Task: estimate the r2SCANh result for CaMo2O4 [I4_1/amd].
Answer: calculated bandgap energy 2.13 eV

Task: estimate the HLE16 result for KBaGaO3 [C2/m].
Answer: calculated bandgap energy 3.83 eV

Q: What does HSE06 hybrid DFT give for Cs2HgTe2 [I4/mmm]?
A: The calculated bandgap energy is 2.43 eV.

Task: estimate the r2SCAN meta-GGA result for GaSn3C3N [Pm].
Answer: calculated bandgap energy 0.78 eV

Q: What does r2SCAN meta-GGA give for InGa3P3Bi [R3m]?
A: The calculated bandgap energy is 0.00 eV.

Q: What does r2SCAN0 give for W3MoS3Se5 [P3m1]?
A: The calculated bandgap energy is 1.69 eV.

Q: What does HSE06 hybrid DFT give for TiIrAs [P-62m]?
A: The calculated bandgap energy is 0.00 eV.

Q: What does optB88-vdW give for Tl2In3Cl2Br3 [Cm]?
A: The calculated bandgap energy is 1.68 eV.